Computed values

formula  symmetry  case  theory  result
SnF4  C2/c, no. 15  -  r²SCAN+D3(BJ)  mean Sn-site bond distance (CN = 4) 2.080 Å
GaIn3AlN5  R3m, no. 160  uniaxial strain ε = -1.5% along [11-20]  r2SCAN  theoretical band-gap energy 0.38 eV